Calculated properties

With HSE06-D3(BJ)//r²SCAN+rVV10, we obtain for the reaction H2Se(g) → SeH* + H* (dissociative adsorption) at neighbouring atoms of two dimers in one row (bare Ge and bare Ge) on clean (001) surface of germanium with 2×1 periodicity (lateral cell area of 2.56 nm²) (remark: r2SCAN+rVV10 missed its lab check on barriers) an activation barrier (from the adsorbed state) of 0.14 eV, a transition-state energy (relative to the separated reactants) of -0.82 eV and a reverse barrier of 0.92 eV.